Simulation summary

- B20 nickel monosilicide, In-on-Si substitution, 1 out of 16: r2SCAN-L (remark: doubtful: it includes the strain energy of another functional's geometry) ΔE_sub 0.64 eV
- HfScZr6 (space group Amm2), Nb-on-Hf substitution, 1 out of 4: HSE06 ΔE_sub 0.63 eV
- ordered Ge0.125Si0.875 (space group P-4m2), Co-on-Si substitution (site 3 of 4), 1 out of 28: r2SCAN ΔE_sub 1.76 eV
- Nb2S8SnTi (space group C2), Li-on-Sn substitution, 1 out of 4: rev-vdW-DF2 (remark: doubtful: it includes the strain energy of another functional's geometry) ΔE_sub -1.77 eV
- AlNbCN (space group P3m1), Mo substituting for Nb (next to 1 C and 4 N), 1 in 12: rev-vdW-DF2 (remark: doubtful: it includes the strain energy of another functional's geometry) ΔE_sub 1.24 eV
- Ge3InPd4Y2 (space group C222), La-on-Y substitution, 1 out of 6: PBEsol ΔE_sub -0.14 eV
- S2Te3Y6Zn (space group C2/m), P-on-S substitution, 1 out of 6: r2SCAN+SOC (remark: doubtful: it includes the strain energy of another functional's geometry) ΔE_sub 0.62 eV
- In3Te4 (space group R-3m), Pb-on-In substitution (site 1 of 2), 1 out of 12: PET-OMAD-S (machine-learned potential) (remark: doubtful: it includes the strain energy of another functional's geometry) ΔE_sub 0.11 eV